Computed values

According to PBEsol on r2SCAN geometries, a Zr substitutional on Mo in Mo3 Si1 [Pm$\bar{3}$n] (remark: not checked against measurements) has a dissolution energy of Zr with elemental bulk Zr and Mo as reference states of -0.11 eV.
According to RPBE on rescaled r2SCAN geometries, B trapped at a vacancy in Nb [Im$\bar{3}$m] (B coordinated by 11 Nb, vacancy formation energy included, B from B$_{2}$H$_{6}$ releasing H$_{2}$) (remark: not checked against measurements) has a solution energy without ZPE correction of 1.60 eV and an E$_{sol}$ incl. r2SCAN ZPE of 1.20 eV.
According to r2SCAN, S trapped at a vacancy of W in WC [P-6m2] (S next to 2 C, including the vacancy's formation, S taken from H2S with release of H2, removed W referred to the pure element) (remark: not checked against measurements) has a solution energy without ZPE correction of 7.11 eV and an E$_{sol}$ (with ZPE) of 7.02 eV.
At the r2SCAN+rVV10 on rescaled r2SCAN geometries level, an interstitial N atom in Re [P6$_{3}$/mmc] (energetically preferred site, N with 6 neighboring Re, referenced to N$_{2}$ gas) (remark: the same calculation in r2SCAN missed its lab check on heats of solution) shows a solution energy without ZPE correction of 0.06 eV and an E$_{sol}$ incl. r2SCAN ZPE of 0.09 eV.
According to r2SCAN+rVV10 on rescaled r2SCAN geometries, He trapped at a vacancy of Au in Al2 Au1 [Fm$\bar{3}$m] (He surrounded by 8 Al and 5 Au, including the cost of creating the vacancy, relative to gas-phase He and pure elemental Au) (remark: not checked against measurements; a site further from the vacancy may bind it more) has a solution energy without ZPE correction of 4.20 eV and an E$_{sol}$ incl. r2SCAN ZPE of 4.29 eV.
According to optB86b-vdW on r2SCAN geometries, a substitutional Y atom in Mo [Im$\bar{3}$m] (remark: not checked against measurements) has an E$_{sol}$(Y) vs. bulk Y of 1.30 eV.
According to r2SCAN, an extra Ti atom in hydrogenated amorphous silicon nitride (SiN:H) with 20% H (charge +1, Fermi level at mid-gap, mean over cells' lowest sites) (remark: not checked against measurements; the glass is a bond-switching model) has an incorporation energy with respect to bulk Ti of -0.53 eV and an incorporation energy relative to an isolated Ti atom of -5.18 eV.
At the r2SCAN level, an interstitial Os atom in Al1 N1 Ti2 [P6$_{3}$/mmc] (remark: not checked against measurements) shows an E$_{sol}$(Os) vs. bulk Os of 1.81 eV.
According to optB86b-vdW on r2SCAN geometries, a Ga substitutional on Si in Rh1 Si1 [Pnma] (chemical potentials bounded by the elemental phases or spontaneous vacancy formation, competing compounds not considered) (remark: not checked against measurements) has a Ga impurity formation energy in the Rh-rich limit, referenced to bulk Ga of -0.95 eV and a Ga impurity formation energy in the Si-rich limit, referenced to bulk Ga of 0.62 eV.
At the PBEsol on r2SCAN geometries level, a Pt substitutional on Si in Si1 Ti1 [Pnma] (chemical potentials bounded by the elemental phases or spontaneous vacancy formation, competing compounds not considered) (remark: not checked against measurements) shows a Pt impurity formation energy in the Ti-rich limit, referenced to bulk Pt of -1.04 eV and a Pt impurity formation energy in the Si-rich limit, referenced to bulk Pt of 0.67 eV.
According to RPBE on rescaled r2SCAN geometries, an interstitial P atom in N1 Ta1 [P$\bar{6}$m2] (most stable site: P substituting for N with the N atom pushed out, P with 1 N and 6 Ta neighbours, N atoms relaxed off their lattice sites, PH$_{3}$ as P source, H$_{2}$ released) (remark: not checked against measurements; the small cell strains the interstitial, raising its energy) has a solution energy without ZPE correction of 6.83 eV and an E$_{sol}$ incl. r2SCAN ZPE of 6.70 eV.
At the r2SCAN level, an interstitial Rh atom in Si2 W1 [I4/mmm] (remark: not checked against measurements; may not be converged with the cell's size) shows an E$_{sol}$(Rh) vs. bulk Rh of 3.89 eV.
According to r2SCAN+rVV10, one Cl2 molecule in GeS$_{2}$ glass (deepest energy well in a single cell, centered 2.84 Å from the closest atom of the undisturbed matrix, with a closest contact of 2.61 Å between Cl and S) (remark: not checked against measurements; a learned potential made the glass; for the intact gas, which may also react with the glass) has a ΔE$_{sol}$ (free gas → dissolved state, negative if exothermic) of -0.47 eV and a ZPE correction to the solution energy of 0.02 eV.
According to HSE06 on r2SCAN geometries, one additional La atom in an amorphous SiOₓ network with x = 1.75 (charge state +1, E$_{F}$ at midgap, averaged over the lowest-energy site of each cell) (remark: not checked against measurements; the glass is a bond-switching model) has an incorporation energy relative to an isolated La atom of -4.66 eV.
According to DD-PBE0 on r2SCAN geometries, an interstitial Sb atom in sp²-bonded a-BN (charge state -1, E$_{F}$ at midgap, averaged over the lowest-energy site of each cell) (remark: not checked against measurements; the glass is a bond-switching model; the guest binds to a flaw of the glass in some cells; an electronic state is unsure; the glass settled further in some cells) has an incorporation energy relative to an isolated Sb atom of -0.97 eV.
According to optB86b-vdW on r2SCAN geometries, a Cr substitutional on Al in Al1 C1 V2 [P6$_{3}$/mmc] (remark: not checked against measurements) has a dissolution energy of Cr with elemental bulk Cr and Al as reference states of 1.56 eV.
At the PBEsol on r2SCAN geometries level, tin interstitial in amorphous LaAlO$_{3}$ (charge state +3, E$_{F}$ at midgap, averaged over the lowest-energy site of each cell) (remark: not checked against measurements; a learned potential made the glass) shows an incorporation energy with respect to bulk Sn of 1.64 eV and an incorporation energy relative to an isolated Sn atom of -1.93 eV.
At the PBEsol on r2SCAN geometries level, an extra Sn atom in silicon-rich hydrogenated amorphous silicon nitride (SiN:H) with 13% H (charge +4, Fermi level at mid-gap, mean over cells' lowest sites) (remark: not checked against measurements; the glass is a bond-switching model; charge or spin leaves the guest in some cells) shows an incorporation energy with respect to bulk Sn of 6.44 eV and an incorporation energy relative to an isolated Sn atom of 2.88 eV.
At the PBE0-D3(BJ) on r2SCAN+rVV10 geometries level, one He atom in GeSe glass (deepest energy well in a single cell, centered 2.75 Å from the closest atom of the undisturbed matrix, with a closest contact of 2.82 Å between He and Se) (remark: not checked against measurements; a learned potential made the glass) shows a ΔE$_{sol}$ (free gas → dissolved state, negative if exothermic) of 0.16 eV.
At the r2SCAN+rVV10 on rescaled r2SCAN geometries level, interstitial S in TiSi2 [Fddd] (most stable site, S taken from S2 gas) (remark: not checked against measurements; the lowest interstitial has a host atom off its site, which may take a high barrier to reach) shows a solution energy without ZPE correction of 1.48 eV and an E$_{sol}$ incl. r2SCAN ZPE of 1.50 eV.
According to r2SCAN+rVV10, one Cl2 molecule in amorphous SiO2 with one OH group to six Si (modelled as Si36O75H6) (at one cell's lowest site, centred 3.23 Å from the nearest atom of the undisturbed glass, closest contact Cl to H 2.95 Å) (remark: not checked against measurements; the glass is a bond-switching model) has a ΔE$_{sol}$ (free gas → dissolved state, negative if exothermic) of -0.60 eV and a ZPE correction to the solution energy of 0.02 eV.
At the RPBE on r2SCAN geometries level, a Pt substitutional on Zr in B2 Zr1 [P6/mmm] (chemical potentials bounded by the elemental phases or spontaneous vacancy formation, competing compounds not considered) (remark: not checked against measurements; may not be converged with the cell's size) shows a Pt impurity formation energy in the Zr-rich limit, referenced to bulk Pt of 5.26 eV and a Pt impurity formation energy in the B-rich limit, referenced to bulk Pt of 2.27 eV.
According to RPBE on rescaled r2SCAN geometries, O trapped at a vacancy of N in N5 Ta4 [I4/m] (lowest-energy N site, O coordinated by 5 Ta and 1 N, vacancy formation energy included, O from H$_{2}$O releasing H$_{2}$, N referenced to the pure element) (remark: not checked against measurements) has a solution energy without ZPE correction of 1.04 eV and an E$_{sol}$ incl. r2SCAN ZPE of 0.82 eV.
At the RPBE on r2SCAN geometries level, a Nb substitutional on Al in Al1 Mo3 [Pm$\bar{3}$n] (chemical potentials bounded by the elemental phases or spontaneous vacancy formation, competing compounds not considered) (remark: not checked against measurements) shows a Nb impurity formation energy in the Mo-rich limit, referenced to bulk Nb of 0.64 eV and a Nb impurity formation energy in the Al-rich limit, referenced to bulk Nb of 1.56 eV.
According to RPBE on r2SCAN geometries, a Fe substitutional on Mo in C1 Mo1 [P$\bar{6}$m2] (remark: not checked against measurements) has a dissolution energy of Fe with elemental bulk Fe and Mo as reference states of 1.70 eV.
At the r2SCAN level, a W substitutional on Nb in Al3 Nb1 [I4/mmm] (chemical potentials bounded by the elemental phases or spontaneous vacancy formation, competing compounds not considered) (remark: not checked against measurements) shows a W impurity formation energy in the Nb-rich limit, referenced to bulk W of 1.07 eV and a W impurity formation energy in the Al-rich limit, referenced to bulk W of -0.85 eV.
At the DD-PBE0 on r2SCAN geometries level, an added Mg atom in a-SiCN:H (H content 21 at.%) (net charge 0, mean of per-cell minimum-energy sites) (remark: not checked against measurements; the glass is a bond-switching model; the guest binds to a flaw of the glass in some cells; the glass settled further in some cells) shows an incorporation energy relative to an isolated Mg atom of -2.61 eV.
According to optB86b-vdW on r2SCAN geometries, a Na substitutional on Ti in Ru1 Ti1 [Pm$\bar{3}$m] (chemical potentials bounded by the elemental phases or spontaneous vacancy formation, competing compounds not considered) (remark: not checked against measurements; may not be converged with the cell's size) has a Na impurity formation energy in the Ru-rich limit, referenced to bulk Na of 1.72 eV and a Na impurity formation energy in the Ti-rich limit, referenced to bulk Na of 3.25 eV.
At the r2SCAN level, a Li substitutional on Al in Al1 Rh1 [Pm$\bar{3}$m] (chemical potentials bounded by the elemental phases or spontaneous vacancy formation, competing compounds not considered) (remark: not checked against measurements; may not be converged with the cell's size) shows a Li impurity formation energy in the Rh-rich limit, referenced to bulk Li of -1.61 eV and a Li impurity formation energy in the Al-rich limit, referenced to bulk Li of 0.17 eV.
According to r2SCAN, interstitial F in Ta5N6 [P63/mcm] (most stable site, F next to 6 N and 2 Ta, F taken from F2 gas) (remark: not checked against measurements; the real crystal is probably full of vacancies, unlike this ideal one) has a solution energy without ZPE correction of -0.33 eV and an E$_{sol}$ (with ZPE) of -0.29 eV.
According to r2SCAN, F trapped at a vacancy of C in C1 Hf1 [Fm$\bar{3}$m] (F adjacent to 6 Hf, relative to the defect-free crystal and gas-phase F$_{2}$, pure C as reservoir for the removed C) (remark: not checked against measurements) has a solution energy without ZPE correction of -3.37 eV and an E$_{sol}$ (with ZPE) of -3.36 eV.
According to optB86b-vdW on r2SCAN geometries, a Sb substitutional on Si in C2 Si1 Ti3 [P6$_{3}$/mmc] (remark: not checked against measurements) has a dissolution energy of Sb with elemental bulk Sb and Si as reference states of 0.39 eV.